Calculated properties

[PBEsol on HSE06 geometries] w-AlN, N_{i}–N_{i} pair, charge -1, spin 1/2, about C1 symmetry, nucleus: Al with 5 N at 1.93 to 2.04 Å, 2.04 Å from the atom with the most spin: ²⁷Al C_Q = -1.75 MHz, spin density integrated over the atom's Voronoi cell = 0.017 electrons
[PBEsol on HSE06 geometries] α-Al2O3 (space group R-3c), W_{i}, charge +2, spin 1, about S6 symmetry, nucleus: Al with 6 O at 1.81 to 2.00 Å, 2.89 Å from the atom with the most spin, mean of 6 alike: ²⁷Al C_Q = -2.69 MHz, spin density integrated over the atom's Voronoi cell = 0.007 electrons